MgGa2GeO6 in C2/c, (100) surface, 8.3 Å film by LDA -> electron affinity 5.19 eV
monoclinic Hf2InTe4 in P2/m, monoclinic, Ta atom occupying a Hf lattice site (Ta_Hf) (site 1 of 2), 1 in every 8 substituted by vdW-DF-C09 (remark: doubtful: it includes the strain energy of another functional's geometry) -> ΔE_sub 1.92 eV
orthorhombic La2ScZn3Ga4 in C222, orthorhombic, Au atom occupying a Zn lattice site (Au_Zn) (4-fold site), 1 in every 9 substituted by r2SCAN+SOC (remark: doubtful: it includes the strain energy of another functional's geometry) -> ΔE_sub -0.84 eV
LuLi3Ag2 in C2/m by WC -> mean density of states in a window of roughly ±0.4 eV centred on E_F 0.533 states/eV per atom
LaRhPdGa2 in P4/nmm by r2SCAN -> mean density of states in a window of roughly ±0.2 eV centred on E_F 0.501 states/eV per atom
rhombohedral BaMg2As2O8 in R-3, rhombohedral, neutral missing Ba atom (v_Ba), 52 atoms/cell by WC -> M_tot per cell 2 μB, maximum atom-resolved spin moment 0.197 μB
rhombohedral La2ScAlO6 in R3, rhombohedral, neutral Al interstitial (Al_i), 30 atoms per supercell, pure elements as reference by HSE06 (remark: doubtful: it includes the strain energy of another functional's geometry) -> defect formation energy 2.49 eV
FeCoNiAl in F-43m by PBEsol -> mean density of states in a window of roughly ±0.4 eV centred on E_F 0.962 states/eV per atom, degree of spin polarisation around E_F -58.04 %, maximum atom-resolved spin moment 2.724 μB
L10 FeNi in P4/mmm, (110) surface, 8.7 Å film by PBEsol+SOC -> magnetic moment 1.68 Bohr magnetons per atom
Ba3Zn2Ge4 in C2/m by r2SCAN -> mean density of states in a window of roughly ±0.2 eV centred on E_F 0.234 states/eV per atom
tetragonal Ta5AlSi2 in I4/mcm, tetragonal by HSE06 -> mean density of states in a window of roughly ±0.4 eV centred on E_F 0.206 states/eV per atom
antifluorite dimagnesium carbide(110) surface, film thickness 3.8 Å by PBEsol+D3(BJ) -> computed electronic band gap 0.00 eV
Ca2Ga2O5 in Ima2, Co substituting for Ga (4-fold site), 25% Co by HSE06 -> M_tot per cell 4 μB, maximum atom-resolved spin moment 2.958 μB
hexagonal Mo2Ga2C in P6_3/mmc, hexagonal by BEEF-vdW -> mean density of states in a window of roughly ±0.4 eV centred on E_F 0.438 states/eV per atom
monoclinic As4O2SeS3 in Cm, monoclinic by rev-vdW-DF2 (remark: doubtful: the cell and its end members may not have kept one structure) -> enthalpy of mixing ΔH_mix from the C2/m end members As2OS2 and As2OSe2 5.740 meV/atom
monoclinic LiScI4 in C2/m, monoclinic, Te atom occupying an I lattice site (Te_I) (next to 1 Li and 2 Sc), 1 in every 24 substituted by DSH -> computed HOMO-LUMO gap 2.132 eV, M_tot per cell 1 μB, maximum atom-resolved spin moment 0.574 μB
D022 tantalum trialuminide in I4/mmm, tetragonal, Au atom occupying a Ta lattice site (Au_Ta), 1 in every 9 substituted by r2SCAN+SOC -> mean density of states in a window of roughly ±0.4 eV centred on E_F 0.208 states/eV per atom
rhombohedral SrCa2In4O9 in R32, rhombohedral by SevenNet-0+D3(BJ) (machine-learned potential) -> E_f -2.15 eV atom⁻¹
RaThN2 in P63/mmc, neutral Th vacancy, 32-atom cell by r2SCAN -> mean outward relaxation of the nearest neighbours around the defect 0.357 angstrom, displacement d_max of the most displaced host atom 0.357 angstrom
rhombohedral RbTlI2(11-20) surface in R3m, rhombohedral, film thickness 14.7 Å by HISS -> computed lowest direct band-gap energy E_dir 3.907 eV
Sc8Hf2Zr in P-1 by PET-OMat-S (machine-learned potential) -> lowest optical phonon frequency at Γ (imaginary shown as negative) 70.33 1/cm
MgPb2Sn2S5 in R3m, (11-20) surface, 8.0 Å film by r2SCAN+SOC -> electron affinity 3.40 eV
K4Ta3NbO12 in Im-3m, neutral O interstitial, 40-atom cell, from the pure elements by LDA (remark: doubtful: it includes the strain energy of another functional's geometry) -> defect formation energy 1.18 eV
A15 trimolybdenum silicide in Pm-3n, cubic, Ir atom occupying a Mo lattice site (Ir_Mo), 1 in every 24 substituted by HSE06 -> ΔE_sub 0.94 eV
SrFeB in P4/nmm by HSE06 (remark: doubtful: it includes the strain energy of another functional's geometry) -> E_f 0.15 eV atom⁻¹
stannite-type CZGS, Sn atom occupying a Cu lattice site (Sn_Cu), 1 in every 10 substituted by r2SCAN+rVV10 -> computed width of the largest electronic gap close to E_F 0.692 eV, computed HOMO-LUMO gap 0.000 eV; vs observed: undoped Cu2ZnGeS4 (stannite, I-42m): band gap = 2.25 eV (300 K, direct)
Cd3ZnS2Se2 in Amm2, (010) surface, 15.8 Å film by r2SCAN -> ionisation energy 5.22 eV
trigonal BaTiAs2O8 in P-3, trigonal by vdW-DF-cx -> computed width of the largest electronic gap close to E_F 2.913 eV, computed HOMO-LUMO gap 2.913 eV
LaAg8Cu4 in C2/m, Au substituting for Ag (14-fold site), 1 in 16 by r2SCAN+SOC (remark: doubtful: it includes the strain energy of another functional's geometry) -> ΔE_sub -0.45 eV
rhombohedral NbV2C2(11-20) surface in R-3m, rhombohedral, film thickness 7.5 Å by LDA -> computed electronic band gap 0.00 eV
orthorhombic ordered Sn0.5Si0.5O2 in Cmmm, orthorhombic, Ge atom occupying a Si lattice site (Ge_Si), 1 in every 4 substituted by SG4 -> ΔE_sub 2.59 eV
tetragonal MgIrZn2(100) surface in I4/mmm, tetragonal, film thickness 3.8 Å by PBEsol -> work function φ 3.20 eV